DFT results

MgAgAs-type ScAuSn, vacant Sn site
functional: r2SCAN with HSE06 band edges
(0/−) defect level above the top of the valence band: 0.10 eV
(0/−) defect level below the bottom of the conduction band: 0.21 eV

SrBiO3 (P21/c), (001) surface, ending in O over 2 Sr, from the bulk band edges
functional: DFT-r2SCAN
ionisation energy: 3.21 eV

InAl2N3 (Cmc21), (100) surface, ending in InN over Al, from the bulk band edges
functional: DFT-r2SCAN
electron affinity (EA): 2.97 eV

AgAl₀.₆₂₅Ga₀.₃₇₅Se₂ (I4̄2d, No. 122), random alloy
functional: DFT-r2SCAN
mixing enthalpy ΔH_mix: 0.8 meV per atom
regular-solution coefficient of the mixing energy: 0.013 eV per shared site
calculated density: 5.19 g/cm^3
excess volume over the linear Vegard interpolation between end members: 0.0 %

praseodymium manganese silicide PrMn₂Si₂ (I4/mmm, No. 139), (103) facet, Mn-terminated, with Si beneath
functional: DFT-r2SCAN
work function Φ: 3.69 eV

anhydrite (calcium sulfate)
functional: DFT-r2SCAN
nearest-neighbour bond length d(S–O): 1.48 angstrom
nearest-neighbour bond length d(Ca–O): 2.35 angstrom

Mg₂SnSiAs₄ (I4̄, No. 82), P replacing Si
functional: r2SCAN+rVV10 with HSE06 band edges
number of unpaired electrons (q = +1): 0.00
number of unpaired electrons (q = 0): 1
number of unpaired electrons (q = -1): 0.00

W₀.₄₇₆Mo₀.₅₂₄Si₂ (I4/mmm, No. 139), random alloy
functional: DFT-r2SCAN
mean separation between nearest-neighbor tungsten and silicon atoms: 2.61 angstrom
mean separation between nearest-neighbor molybdenum and silicon atoms: 2.61 angstrom

MgIn₂Te₄ (magnesium indium telluride) (R3̄m, No. 166)
functional: DFT-HSE06
calculated E_g (1L): 1.27 eV

monoclinic hafnium oxide (P2₁/c, No. 14), C replacing O
functional: DFT-HSE06
remark: the host may rearrange around C_O(+6); C_O(+6) may not be converged
M_tot (q = +6): 0 μ_B

FeGa₃ (iron trigallide) (P4₂/mnm, No. 136), H interstitial
functional: r2SCAN with HSE06 band edges
remark: further charges may be stable
(+/−) defect level above the top of the valence band: 0.82 eV
(+/−) defect level below the bottom of the conduction band: 0.16 eV

α-quartz silica (P3₂21, No. 154), complex of Mg replacing Si and Mg replacing Si
functional: DFT-r2SCAN
remark: Mg_Si–Mg_Si(-3) may not be converged; Mg_Si–Mg_Si can rearrange into a lower defect
pairing energy for Mg_Si²⁻ + Mg_Si⁻ -> (Mg_Si–Mg_Si)³⁻ (positive means attraction): -0.94 eV

MgMoN2 (P63/mmc), Mg migration by the vacancy mechanism, charge: 2, path: the easiest
functional: HSE06 on a learned potential's paths
activation barrier for hopping: 2.07 eV

intermetallic LaCuSn (P6₃/mmc, No. 194), neutral vacant Cu site, under copper-rich conditions
functional: DFT-r2SCAN
unrelaxed formation energy E_f: 0.68 eV
change in net magnetic moment: 0.0 μ_B

AgBiF4 (P4/mmm), (101) surface, ending in F over F and AgBi, from the bulk band edges
functional: DFT-HSE06
electron affinity (EA): 3.78 eV

gallium aluminum oxide GaAlO₃ (R32, No. 155), Al interstitial
functional: r2SCAN with HSE06 band edges
(+/0) defect level above the top of the valence band: 5.99 eV
(+/0) defect level below the bottom of the conduction band: 0.03 eV